Simulation summary

Q: What does DFT-r2SCAN give for a-Sn–Mg–W–O (18.9 at.% Sn, 8.1 at.% Mg, 6.8 at.% W and 66.2 at.% O) (remark: a learned potential made the glass)?
A: The total dielectric constant (electronic + ionic) is 12.6.

Q: What does DFT-r2SCAN give for a-Si–Li–Ge–O (20.5 at.% Si, 13.7 at.% Li, 6 at.% Ge and 59.8 at.% O) (remark: a learned potential made the glass)?
A: The total dielectric constant (electronic + ionic) is 6.12.

Q: What does DFT-r2SCAN give for a-Sn–In–Ga–Al–O (20.5 at.% Sn, 7.2 at.% In, 5 at.% Ga, 3.2 at.% Al and 64.1 at.% O) (remark: a learned potential made the glass)?
A: The total dielectric constant (electronic + ionic) is 14.1.

Q: What does DFT-r2SCAN give for a-Si–Sr–O–N (35.8 at.% Si, 6.8 at.% Sr, 15.5 at.% O and 41.9 at.% N) (remark: a learned potential made the glass)?
A: The total dielectric constant (electronic + ionic) is 8.77.

Task: estimate the DFT-r2SCAN result for a-Si–B–O–N (29.5 at.% Si, 10.9 at.% B, 28 at.% O and 31.6 at.% N) (remark: a learned potential made the glass).
Answer: total dielectric constant (electronic + ionic) 5.67

Q: What does DFT-r2SCAN give for a-La–Al–Te–O (21.7 at.% La, 3 at.% Al, 12.7 at.% Te and 62.5 at.% O) (remark: a learned potential made the glass)?
A: The total dielectric constant (electronic + ionic) is 18.9.

Task: estimate the DFT-r2SCAN result for a-Ta–Ba–O (20.9 at.% Ta, 13.4 at.% Ba and 65.7 at.% O) (remark: a learned potential made the glass).
Answer: total dielectric constant (electronic + ionic) 14.7

Task: estimate the DFT-r2SCAN result for a-La–Te–O (19.4 at.% La, 17.2 at.% Te and 63.4 at.% O) (remark: a learned potential made the glass).
Answer: total dielectric constant (electronic + ionic) 18.0

Q: What does DFT-r2SCAN give for a-Si:H (73 at.% Si and 27 at.% H, density 2.090 g/cm³) (remark: a learned potential made the glass)?
A: The total dielectric constant (electronic + ionic) is 12.2.

Task: estimate the DFT-r2SCAN result for a-Si–Zr–O–N (32.3 at.% Si, 8.6 at.% Zr, 13.6 at.% O and 45.5 at.% N) (remark: a learned potential made the glass).
Answer: total dielectric constant (electronic + ionic) 10.7

Q: What does DFT-r2SCAN give for melt-quenched amorphous 50.9ZnO-33.5SnO2-15.6In2O3 (mol%) (remark: a learned potential made the glass)?
A: The total dielectric constant (electronic + ionic) is 15.2.

Task: estimate the DFT-r2SCAN result for amorphous Zr34Al33La33 oxide (remark: a learned potential made the glass).
Answer: total dielectric constant (electronic + ionic) 18.5